Computed values

Task: estimate the transition-state theory on optB88-vdW//r2SCAN+rVV10 (no better than guessing on published processes) result for the initial uptake of isopropoxodimethylaluminium after the inhibitor acetic acid (100 Pa; a layer with a one-molecule gap in each cell wherever it stays) on clean Ru(0001) vs. amorphous Al₂O₃ with 7.2 OH/nm² (p_precursor = 10 Pa) (remark: r2SCAN+rVV10 missed its lab check on sticking probabilities; first steps on ideal surfaces, not a film's selectivity; one patch of a glass that a learned potential made; the limits are for a further step that takes 1 s or no time; the slab has a lower form; this approach missed its lab check on selectivity; uptake on Al2O3 may be too low; uptake on Ru(0001) may be too low).
Answer: lower limit of log10 of the uptake rate on Ru(0001) over that on Al2O3 (150 °C) -0.8, lower limit of log10 of the uptake rate on Ru(0001) over that on Al2O3 (350 °C) 1.9, upper limit of log10 of the uptake rate on Ru(0001) over that on Al2O3 (150 °C) 5.6 and upper limit of log10 of the uptake rate on Ru(0001) over that on Al2O3 (350 °C) 4.3

Q: What does r2SCAN-D4//ωB97X-D3(BJ) give for the gas-phase DEA reaction BHI₂ + e⁻ → BHI⁻ + I (remark: not checked against measurements)?
A: The thermochemical threshold energy at 0 K is 2.52 eV.

Q: What does transition-state theory on HSE06-D3(BJ)//r2SCAN+rVV10 give for the reaction O-[C4H12NSi]* + WCl5 → O-WCl4* + [C4H12NSi]Cl at a full inhibitor layer of bis(dimethylamino)dimethylsilane (bound by SiMe2(NMe2)2 + H* → SiC4H12N* + C2H7N; 2.1 per nm²), less one molecule per cell, on amorphous SiO₂ surface bearing 4.1 OH groups per nm² (in-plane cell area 1.45 nm², pressure of the gas 10 Pa) (remark: not checked against measurements; one patch of a glass that a learned potential made; the reference layer relaxed to a lower form; the slab has a lower form; with estimated vibrations)?
A: The log10 of the rate constant of the reaction from the adsorbed state in s⁻¹ (400 °C) is -4.3.

Q: What does r2SCAN-D4//ωB97X-D3(BJ) give for gaseous CoCp(CO)(N2) (name: carbonyl(cyclopentadienyl)(dinitrogen)cobalt) (remark: not checked against measurements; the double hybrid and the other functionals disagree; a ground state's spin is unsure; the ion is at best metastable)?
A: The adiabatic electron affinity is 0.81 eV.

Q: What does PBEsol (partly with r2SCAN force constants) + T-matrix and Boltzmann transport give for Sn substituting for Al in zinc-blende AlP (space group F4̄3m, #216) (charge state +1, free-carrier scattering neglected, defect concentration 1 × 10²⁰ cm⁻³) (remark: the same calculation in r2SCAN missed its lab check on dopants that give free carriers)?
A: The lattice thermal conductivity at 300 K (with only the defect's mass change) is 39.5 W/(m K).

Q: What does r²SCAN give for Mg on Al's site next to O on N's site in wurtzite AlN (space group P63mc) (charge 0) (remark: such values missed their lab check)?
A: The initial-state N 1s binding-energy shift from the perfect crystal (one atom 2.5 Å from the defect's centre, the lower in value of 2 sorts there) is -0.68 eV, the initial-state N 1s binding-energy shift from the perfect crystal (one atom 2.5 Å from the defect's centre, the higher in value of 2 sorts there) is -0.55 eV, the initial-state N 1s binding-energy shift from the perfect crystal (one atom 2.6 Å from the defect's centre) is -0.68 eV, the initial-state N 1s binding-energy shift from the perfect crystal (one atom 2.9 Å from the defect's centre) is 0.22 eV, the initial-state N 1s binding-energy shift from the perfect crystal (mean over 2 atoms 3.2 Å from the defect's centre) is 0.20 eV and the initial-state N 1s binding-energy shift from the perfect crystal (mean over 2 atoms 3.6 Å from the defect's centre) is 0.20 eV.

Q: What does r2SCAN+rVV10 on rescaled rev-vdW-DF2 geometries give for H in-diffusion at Si-terminated tetragonal WSi₂(112) (most weakly bound H adatom at a coverage of 9.7 atoms/nm² (8 per cell), the rest remaining adsorbed, from its most stable surface site to its most stable subsurface site within 2.15 Å of the surface) (remark: not checked against measurements)?
A: The overall barrier (without zero-point energy) is 1.76 eV.

Task: estimate the r2SCAN-D4//ωB97X-D3(BJ) result for the gas-phase dissociative ionization e⁻ + AlMe2(NH3) → AlMe(NH3)⁺ + CH3 + 2 e⁻ (remark: not checked against measurements).
Answer: thermochemical threshold energy at 0 K 8.43 eV

Q: What does DD-r2SCAN give for Cl on O's site next to N on O's site in β-Ga2O3 (space group C2/m) (in its lowest form at each charge) (remark: the supercell may bias an open shell's anisotropy; not checked against measurements)?
A: The lowest principal value of the elastic dipole (positive if it expands the crystal) (charge +1, Fermi level at the valence band top) is 12.4 eV, the middle principal value of the elastic dipole (positive if it expands the crystal) (charge +1, Fermi level at the valence band top) is 15.7 eV and the highest principal value of the elastic dipole (positive if it expands the crystal) (charge +1, Fermi level at the valence band top) is 17.1 eV.

Task: estimate the PBE0-D3(BJ) result for the gas-phase reaction CoCp(CO)(NH3) → CoCp(NH3) + CO (remark: a ground state's spin is unsure).
Answer: Co-C distance to the leaving ligand in the reactant 1.784 Å, total Wiberg-Mayer bond order to the leaving ligand 0.97, relaxed force constant of the bond that breaks 267 N/m, Bader charge on the leaving ligand in the reactant -0.30 e and electronic dissociation energy to unrelaxed fragments 180 kJ/mol

Q: What does rev-vdW-DF2 give for the reaction Rh(acac)3(g) + 69/2 H2O2(g) → Rh(s) + 15 CO2(g) + 45 H2O(g) (acac: acetylacetonate) (remark: this method missed its lab check, putting depositions too far uphill)?
A: The electronic reaction energy is -105.66 eV, the reaction free energy with each gas at 1 bar (200 °C) is -122.60 eV, the reaction free energy with each gas at 1 bar (300 °C) is -125.92 eV and the reaction free energy with each gas at 1 bar (400 °C) is -129.17 eV.

Task: estimate the HSE06 on r2SCAN geometries result for an In atom (bonded to 6 O; to 5 O without the defect; 3.85 Å from the defect) at an O vacancy holding one H (charge -1; as H on metal; the missing O was bonded to 2 In and 2 Zn; nearest metals In at 1.3 Å, In at 1.7 Å, In at 2.8 Å, Zn at 3.8 Å and Ga at 3.8 Å) in amorphous indium gallium zinc oxide with an atomic ratio of In:Ga:Zn = 3:1:2 (remark: such values missed their lab check, which had only other elements; a learned potential made the glass; metals trap two of the electrons, and in HSE06 such forms are almost never as stable as charge +1).
Answer: quadrupole coupling C_Q of ¹¹⁵In 191 MHz